First-principles data

Within r2SCAN, a fluorine atom occupying an oxygen lattice site (site 4 of 7) in Na2ZrGe2O7 (P-1, triclinic) (1 out of 14) is found to have a calculated width of the largest electronic gap close to E_F of 1.992 eV and a calculated energy separation between the highest filled and lowest empty states of 1.215 eV.
A neutral Se-on-S antisite in Sr3SSe2 (P-3m1) (24-atom cell) was studied in DSH, where its calculated width of the largest electronic gap close to E_F equals 3.934 eV and its calculated energy separation between the highest filled and lowest empty states equals 3.934 eV.